PBE+rVV10L gives AgNiSn2 (P-3m1, no. 164) a density of states within about 0.2 eV of the Fermi level of 0.442 states/eV per atom and a mean Fermi velocity of 7.581 10⁵ m/s. PBE+D3(BJ) gives InGaSeTe (R3m, no. 160) a lattice constant a of 4.051 Å, a lattice constant c of 25.02 Å, a density of 5.480 g/cm³, a mean distance to the nearest neighbour of 2.640 Å, a shortest distance from Te to its first shell of neighbours of 2.798 Å and a longest distance from Te to its first shell of neighbours of 2.798 Å.